Y4InN5 (#10) by DFT-r2SCAN => ρ 6.06 g cm⁻³, energy relative to competing phases 80 meV/atom, cohesive energy Ec 5.79 eV atom⁻¹
samarium orthochromite (#62) by DFT-r2SCAN => ρ 7.36 g cm⁻³, energy relative to competing phases -98 meV/atom [lab value: density 7.352 g/cm³ (perovskite, from unit-cell volume)]
In2MoO5 (#15) by r2SCAN+U => ρ 6.62 g cm⁻³, energy relative to competing phases 69 meV/atom
Zn3ZrS5 (P3m1) by r2SCAN+rVV10 => ρ 4.03 g cm⁻³, energy relative to competing phases 21 meV/atom, cohesive energy Ec 4.16 eV atom⁻¹, DOS at the Fermi level 0.06 per eV per atom
W5Si2 (#139) by DFT-r2SCAN => ρ 15.61 g cm⁻³, energy relative to competing phases 4 meV/atom, cohesive energy Ec 7.16 eV atom⁻¹, DOS at the Fermi level 0.25 per eV per atom
TiRuO4 (#14) by r2SCAN+U => ρ 5.56 g cm⁻³, energy relative to competing phases 31 meV/atom
OI-TiO2 (Pbca) by DFT-r2SCAN => ρ 4.78 g cm⁻³, energy relative to competing phases 87 meV/atom, cohesive energy Ec 6.69 eV atom⁻¹ [lab value: density 4.14 g/cm³ (brookite, printed as specific gravity); TiO2 (phase not stated): cohesive energy 435 kcal/mol]
CaCrSi2O6 (#15) by r2SCAN+U => ρ 3.51 g cm⁻³, energy relative to competing phases 77 meV/atom